Computed values

Cs2CaHfO4 (space group I-4, no. 82); DFT-r2SCAN; volume: 22.5 Å3/atom
Li7Mg4N5 (space group R-3m, no. 166); DFT-r2SCAN; volume: 10.4 Å3/atom
Ni4BeB4 (space group P-4m2, no. 115); DFT-r2SCAN; volume: 8.0 Å3/atom
Pa2CS3 (space group Ibam, no. 72); r²SCAN+rVV10; volume: 19.7 Å3/atom